When the reaction Hf(NMe2)4 → Hf(NMe2)3* + NMe2* (opening one of the surface's Si-N bonds; Hf(NMe2)4 = tetrakis(dimethylamido)hafnium) on amorphous Si3N4 with 4.3 F and 4.3 NH per nm² (1.16 nm² cell) is calculated with r²SCAN+rVV10 (remark: its edge-sharing tetrahedra may be unusually reactive; one patch of a glass that a learned potential made; the slab has a lower form), the length of the new Hf-N bond in the product is 2.07 Å and the length of the new N-Si bond in the product is 1.71 Å.